Calculated properties

Crystal  Symmetry  Functional  Remark  Result
GdTi2Ir2  #69  SevenNet-0 (machine-learned potential)  doubtful: it relaxed to a cell whose proportions differ from the given one's by over 8%  second-order elastic constant C44 42.67 GPa; ν_VRH 0.391; polycrystalline longitudinal elastic wave velocity v_l 4.184 km/s; polycrystalline shear wave velocity 1.774 km/s; elastic-constant Debye temperature T_D 222.5 K
ordered CdS0.5Se0.5  #122  Stillinger-Weber (force field)  -  second-order elastic constant C44 40.77 GPa; ν_VRH 0.240; polycrystalline longitudinal elastic wave velocity v_l 4.448 km/s; polycrystalline shear wave velocity 2.603 km/s; elastic-constant Debye temperature T_D 289.2 K
CaLa2Ir  #166  PET-OMAD-S (machine-learned potential)  -  second-order elastic constant C44 6.29 GPa; ν_VRH 0.391; polycrystalline longitudinal elastic wave velocity v_l 2.145 km/s; polycrystalline shear wave velocity 0.908 km/s; elastic-constant Debye temperature T_D 92.92 K
SrMg5  #191  PET-OMat-S (machine-learned potential)  -  second-order elastic constant C44 18.35 GPa; ν_VRH 0.245
ordered CaMg1.5Zn0.5  #194  MACE-MPA-0 (machine-learned potential)  -  second-order elastic constant C44 17.27 GPa; ν_VRH 0.260; polycrystalline longitudinal elastic wave velocity v_l 4.942 km/s; polycrystalline shear wave velocity 2.813 km/s; elastic-constant Debye temperature T_D 313.9 K
Na2TeI6  #148  PET-OMat-S+D3(BJ) (machine-learned potential)  -  second-order elastic constant C44 7.58 GPa; highest Γ-point phonon frequency of the simulation cell 170.3 cm^-1; ν_VRH 0.269
Y3PS2  #164  PET-OMat-S (machine-learned potential)  -  second-order elastic constant C44 70.57 GPa; ν_VRH 0.270; polycrystalline longitudinal elastic wave velocity v_l 5.724 km/s; polycrystalline shear wave velocity 3.213 km/s; elastic-constant Debye temperature T_D 381.8 K
Ag2BiO4  #88  SevenNet-0 (machine-learned potential)  -  second-order elastic constant C44 32.91 GPa; highest Γ-point phonon frequency of the simulation cell 500.5 cm^-1; ν_VRH 0.335; polycrystalline longitudinal elastic wave velocity v_l 4.156 km/s; polycrystalline shear wave velocity 2.070 km/s; elastic-constant Debye temperature T_D 289.8 K